Computed values

As measured, NaBiSe2 (NaCl type, disordered cations, Fm-3m) has a density of 6.4 g/cm³ (powder, pycnometer). At the r2SCAN+rVV10 level, NaBiSe2 (R-3m, #166) shows a density of 6.13 g/cm³, an energy above competing phases of -77 meV/atom and a cohesive energy of 3.13 eV/atom.

According to r²SCAN, Ti2C (R-3m, #166) has a density of 4.52 g/cm³, an energy above competing phases of 20 meV/atom, a cohesive energy of 6.39 eV/atom and a states at Fermi level of 0.67 per eV per atom.

According to r²SCAN, CdAsP (I212121) has a density of 5.07 g/cm³, an energy above competing phases of 30 meV/atom and a cohesive energy of 2.59 eV/atom.

At the r²SCAN level, DyCuAl (P-62m, #189) shows a density of 7.45 g/cm³, an energy above competing phases of -50 meV/atom and a states at Fermi level of 0.60 per eV per atom.

Experimentally, Ca2FeAlO5 (Ima2) has a density of 3.77 g/cm³ (printed as relative density). According to r²SCAN, brownmillerite Ca2FeAlO5 has a density of 3.75 g/cm³, an energy above competing phases of 7 meV/atom and a cohesive energy of 5.82 eV/atom.

In experiments on Sc3In (hexagonal, P63/mmc), the density is 4.38 g/cm³. According to r²SCAN, L12 Sc3In has a density of 4.48 g/cm³, an energy above competing phases of 17 meV/atom, a cohesive energy of 3.98 eV/atom and a states at Fermi level of 0.60 per eV per atom.

At the r²SCAN level, YAl3N4 (P-43m, #215) shows a density of 3.85 g/cm³, an energy above competing phases of 304 meV/atom and a cohesive energy of 5.67 eV/atom.

According to r2SCAN+U, Co3TeO6 (C2/c, #15) has a density of 5.88 g/cm³ and an energy above competing phases of -16 meV/atom.

At the r²SCAN level, LiMgPtGe (F-43m, #216) shows a density of 8.35 g/cm³, an energy above competing phases of -8 meV/atom, a cohesive energy of 3.86 eV/atom and a states at Fermi level of 0.28 per eV per atom.

At the r²SCAN level, Fe3AlC (R-3m) shows a density of 6.18 g/cm³, an energy above competing phases of 118 meV/atom, a cohesive energy of 5.07 eV/atom and a states at Fermi level of 0.64 per eV per atom.

According to r2SCAN+rVV10, CdAl4Sb4S (R3m, #160) has a density of 4.33 g/cm³, an energy above competing phases of 16 meV/atom and a cohesive energy of 3.42 eV/atom.

According to r²SCAN, Yb2Fe3O7 (P63/mmc, #194) has a density of 7.08 g/cm³, an energy above competing phases of 18 meV/atom, a cohesive energy of 5.55 eV/atom and a states at Fermi level of 0.82 per eV per atom.